DFT results

elemental silicon, sulfur–bismuth defect pair (S_Si–Bi_Si), charge 0, spin 1/2, about Cs symmetry, nucleus: Si with 1 S at 2.33 Å and 3 Si at 2.33 to 2.35 Å, with the most spin, mean of 2 alike
functional: HSE06 hybrid DFT
remark: probably depends on the cell's size; the isotropic part lacks core polarization
²⁹Si isotropic hyperfine coupling constant: -30.4 MHz
anisotropic ²⁹Si hyperfine constant b (A∥ = a + 2b): -10.7 MHz

4H-carborundum, magnesium–boron defect pair (Mg_Si–B_Si), 4H polytype, charge -1, spin 1, on the quasi-cubic site of Si and the quasi-cubic site of Si, about C1 symmetry, nucleus: Si with 4 C at 1.87 to 1.91 Å, 1.89 Å from the atom with the most spin
functional: PBEsol on HSE06 geometries
remark: the ground state is unsure; the isotropic part lacks core polarization
²⁹Si isotropic hyperfine coupling constant: 10.6 MHz
anisotropic ²⁹Si hyperfine constant b (A∥ = a + 2b): -0.38 MHz